First-principles data

The (010) surface of RbKN4 (C2/m) (4.4 Å film) was studied in GGA-PBEsol, where its electronic DOS in a window of about ±0.2 eV centered on the Fermi energy equals 0.799 states/eV per atom.